Calculated properties

amorphous Ga10Si8Se53.3Te28.7 by r²SCAN+D3 (remark: a learned potential made the glass) → E_form -0.185 eV/atom
amorphous Si23.2Ba10.5La3.7O62.5 by r²SCAN+rVV10 (remark: a learned potential made the glass) → volumetric mass density 3.939 g/cm^3, E 62.2 GPa, mean cationic coordination number ⟨CN⟩ 5.33, bond length (mean) 2.222 Å, E_form -3.20 eV/atom
amorphous Si61Al15Mg13B11 oxynitride with 60% N by r²SCAN+rVV10 (remark: a learned potential made the glass) → volumetric mass density 2.790 g/cm^3, E 162 GPa, mean cationic coordination number ⟨CN⟩ 3.99, bond length (mean) 1.768 Å, E_form -1.78 eV/atom
amorphous Zn29.3Sn13.8O56.9 by r2SCAN (remark: a learned potential made the glass) → static dielectric constant 15.5
glassy Si0.7La0.16Al0.14O0.426N0.949 by r²SCAN with HSE06's shift (remark: a learned potential made the glass) → optical constant n at 633 nm 1.983
amorphous germanium-antimony-tellurium-selenium (36 at.% Ge, 16 at.% Sb, 31 at.% Te and 17 at.% Se) by r2SCAN (remark: a learned potential made the glass) → static dielectric constant 36.5
amorphous Si16.7Te16.7O66.7 by r²SCAN+rVV10 (remark: a learned potential made the glass) → volumetric mass density 4.122 g/cm^3, E 54.7 GPa, mean cationic coordination number ⟨CN⟩ 4.08, bond length (mean) 1.795 Å, E_form -2.00 eV/atom
amorphous Si25.9Y8.4Ca5.6O40.9N19.3 by r2SCAN (remark: a learned potential made the glass) → static dielectric constant 10.7